First-principles data

Compound & Case & Method & Remark & In 3d core-level binding energy shift relative to the In average in the defect-free film [eV] \\
\hline
a-InGaZnO$_{4}$ model prepared by cooling at 3 K/ps & In atom (neighbours O at 2.03, 2.19, 2.24, 2.26, 2.29 and 2.30 Å; nearest metal Zn at 3.21 Å; 2.68 Å from the defect) at interstitial H (charge +1; as a hydroxyl; nearest metals Ga at 2.5 Å, Ga at 2.6 Å, In at 2.6 Å, In at 2.7 Å and In at 2.7 Å) & HSE06 ΔSCF on r2SCAN geometries & not checked against measurements; a learned potential made the glass; without the cell's charged background, about 0.2 eV higher per unit of positive charge & 0.27 \\